DFT results

At the r2SCAN+rVV10 level, Cu2CdSnTe3Se [Cm, #8] shows a density of 6.02 g/cm^3, a formation energy with respect to competing phases of 25 meV atom⁻¹ and an atomisation energy per atom of 3.19 eV atom⁻¹.